Calculated properties

bare Co(0001), surface Co atom (bonded to 9 Co, and to 2 C of the adsorbate; 0.1 Å above the adsorbate-free surface's top heavy atom; one of 2 alike) beside reacted thiophene (rearranged), coverage 1.19 per nm² | r²SCAN+rVV10 (remark: other products may be lower) | lower end of the Co–Co bond-length range: 2.41 Å | longest Co-Co bond distance: 2.61 Å | cobalt–carbon bond distance to the adsorbate: 2.06 Å